Task: estimate the r2SCAN with HSE06 band edges result for a Sn-site vacancy in O20 Sn9 Ti1 (space group C2/m) (4i site at (0.4, 0, 0.9), under the growth conditions most favorable for the defect).
Answer: defect formation energy with E$_F$ halfway between the VBM and CBM 8.37 eV

Task: estimate the DFT-HSE06 result for the (010) surface of Sc(NH3)Br3 (space group P-1) (ending in Br over Br and H, from the bulk band edges).
Answer: IP 7.95 eV

Q: What does DFT-r2SCAN give for a neutral B-site vacancy in Al1 B1 Ba1 F2 O3 (space group P$\bar{6}$2c) (μ_B at the B-rich limit)?
A: The formation energy before relaxation is 11.87 eV and the change in total magnetic moment is 1 Bohr magnetons.

Task: estimate the r2SCAN with HSE06 band edges result for Ni replacing Cu in Ag1 Cu2 P1 Se4 (space group I$\bar{4}$2m).
Answer: E$_{ZPL}$ (electron capture, initial charge +1) 0.74 eV, lattice relaxation energy for electron capture by the +1 charge state 0.12 eV, avg. phonon energy (e⁻ capture at q = +1) 29 meV, Huang–Rhys factor (lower bound) for electron capture in the +1 charge state 4.2, classical NMP barrier (e⁻ capture, initial charge state +1) 0.79 eV and vertical emission energy for radiative electron capture by the +1 state 0.62 eV

Task: estimate the DD-RSH-CAM result for a Se-site vacancy in ordered MgSe$_{0.5}$S$_{0.5}$ (space group P3m1).
Answer: ε(+1/+2) − E$_v$ 2.75 eV, E$_c$ − ε(+1/+2) 2.07 eV, ε(0/+1) − E$_v$ 2.87 eV, E$_c$ − ε(0/+1) 1.96 eV, ε(−1/0) − E$_v$ 4.64 eV and E$_c$ − ε(−1/0) 0.18 eV

Task: estimate the r2SCAN with HSE06 band edges result for an Er interstitial in zircon-type ErPO$_4$.
Answer: E$_{ZPL}$ (electron capture, initial charge +2) 4.41 eV, lattice relaxation energy for electron capture by the +2 charge state 2.64 eV, avg. phonon energy (e⁻ capture at q = +2) 29 meV, classical NMP barrier (e⁻ capture, initial charge state +2) 0.30 eV, vertical emission energy for radiative electron capture by the +2 state 1.78 eV and emission FWHM at 300 K for electron capture in charge state +2 0.91 eV

Task: estimate the DFT-r2SCAN result for a chemically disordered alloy of Ba$_{0.75}$Sr$_{0.25}$NbO$_3$ (space group Pm$\bar{3}$m).
Answer: heat of mixing 0.7 meV per atom, solid-solution interaction parameter W 0.019 eV per shared site, ρ 6.48 g/cm^3 and excess volume relative to Vegard's law 0.0 %

Task: estimate the DFT-HSE06 result for a Ba1 Ge1 S4 Si1(10$\bar{1}$) slab (space group P2$_1$/m) (S termination above Ba, from the bulk band edges).
Answer: CBM depth below vacuum 2.00 eV